When tetragonal BaSrZr₂O₆ [I4̄2m] is calculated with DFT (r2SCAN) (remark: doubtful: the cell and its end members may not have kept one structure), the ΔE_mix vs. I4/mcm BaZrO₃ and I4/mcm SrZrO₃ is 8.558 meV/atom.